Simulation summary

Sr8P5H in I-4 by r2SCAN+rVV10 shifted to the HSE06 gap → computed onset above band gap 0.21 eV, onset of direct absorption at 10 per μm 2.60 eV, direct absorption at 589 nm 0.00 per μm, efficiency of an ideal solar cell 0.5 μm thick by direct absorption 13.0 %